{"compound": "β-Si3N4(0001) with 6.0 NH2 and 6.0 NH per nm²", "system": "one impact of a neutral 50 eV Ar atom, incident along the normal, aimed at a point 0.1 Å from the highest Si atom, on a line that passes 0.52 Å from H 0.9 Å above the top and 0.98 Å from N at the top, slab at 0 K, depths below the host's highest atom, negative above it", "method": "r2SCAN molecular dynamics", "remark": "one trajectory, not a mean", "increase in potential energy at t = 0.8 fs [eV]": -0.01, "increase in potential energy at t = 5 fs [eV]": 0.04, "increase in potential energy at t = 9.2 fs [eV]": 0.75, "increase in potential energy at t = 13.4 fs [eV]": 4.57, "increase in potential energy at t = 17.9 fs [eV]": 8.24, "increase in potential energy at t = 23.2 fs [eV]": 11.91}
{"compound": "TiN(111), with a full layer of F in the places of the next N", "system": "recoil ejection of N from the surface, N atom 2.45 Å below the topmost atom, with 6 N-Ti bonds to the surface, 17.59 eV recoil along the outward surface normal, 0.93 nm² cell, 0 K, single trajectory", "method": "r2SCAN molecular dynamics", "increase in potential energy at t = 37.02 fs [eV]": 11.71, "increase in potential energy at t = 48.81 fs [eV]": 12.92, "increase in potential energy at t = 60.76 fs [eV]": 15.01, "increase in potential energy at t = 77.08 fs [eV]": 14.53}
{"compound": "fluorinated monoclinic HfO2(-111), with 18.3 F per nm², after adding 6.1 HF per nm²", "system": "one impact of a neutral 25 eV Ar atom, incidence: normal, impact parameters: 1.12 Å (H, 2.2 Å deep) and 0.58 Å (O, 2.9 Å deep), slab temperature: 0 K, depth origin: topmost host atom, positive downward", "method": "r2SCAN molecular dynamics", "remark": "the total energy wasn't well conserved; one trajectory, not a mean", "increase in potential energy at t = 307.7 fs [eV]": 7.88, "increase in potential energy at t = 348.2 fs [eV]": 7.98}
{"compound": "slab of Si(100)-(2×1) with each dimer atom capped by one H and HCl subsequently added at an areal density of 2.5 nm⁻²", "system": "recoil ejection of SiHCl from the surface, single trajectory, recoil energy 7.115 eV, whole SiHCl group kicked along the outward surface normal, 2 Si–Si bonds to the surface, group's Si atom 3.12 Å below the topmost atom, 1.18 nm² cell, 0 K", "method": "r2SCAN molecular dynamics", "increase in potential energy at t = 191.17 fs [eV]": 5.21}
{"compound": "(111)-oriented aluminum with 21.8 × 10¹⁴ oxygen atoms/cm² added to its bare surface", "system": "recoil ejection of AlO from the surface, AlO with its shared ligands kicked outward normal to the surface, its Al bonded to 4 surface Al and 3 surface O atoms, its O atoms making 2 bonds to surface Al, Al 0.66 Å under the uppermost atom, 0.83 nm², 0 K, one run at 15.28 eV recoil", "method": "r2SCAN molecular dynamics", "increase in potential energy at t = 6.63 fs [eV]": 1.52, "increase in potential energy at t = 13.69 fs [eV]": 3.21, "increase in potential energy at t = 20.09 fs [eV]": 4.94, "increase in potential energy at t = 28.7 fs [eV]": 7.11, "increase in potential energy at t = 39.49 fs [eV]": 8.97, "increase in potential energy at t = 50.92 fs [eV]": 10.05}
{"compound": "Si0.5Ge0.5(100)-(2×1), with one H on each dimer atom", "system": "recoil ejection of GeH from the surface, kick along the outward normal to the group GeH as a whole, which has 3 Ge-Si bonds to the surface and whose Ge lies 1.49 Å below the highest atom, 1.22 nm² cell at 0 K, one trajectory after a recoil of 9.832 eV", "method": "r2SCAN molecular dynamics", "increase in potential energy at t = 10.2 fs [eV]": 0.85, "increase in potential energy at t = 21.53 fs [eV]": 2.62, "increase in potential energy at t = 34.14 fs [eV]": 4.51, "increase in potential energy at t = 49.46 fs [eV]": 5.58, "increase in potential energy at t = 67.21 fs [eV]": 5.60, "increase in potential energy at t = 87.93 fs [eV]": 6.45}